Calculated properties

[r2SCAN meta-GGA] tetragonal Mg₂AgAu₅ (space group I4/mmm, #139): mean Bader charge (Mg) = 1.64 e, mean Bader charge (Ag) = -0.12 e, mean Bader charge (Au) = -0.63 e